Formula; Case; Method; Remark; Adsorption energy (S taken from gaseous H2S minus H2, negative if exothermic) [eV]
atomic S on the Mo(111) surface; 1.9 S atoms/nm², most stable site; RPBE on rescaled rev-vdW-DF2 geometries; the same calculation in rev-vdW-DF2 missed its lab check on pure metals; -2.25